- K2TlCl3 (No. 65), metal: K: r²SCAN+rVV10 reduction limit against K 2.15 V, capacity for K of the first step of reduction 69 mAh/g, oxidation limit against K 3.63 V, capacity for K of the first step of oxidation 55 mAh/g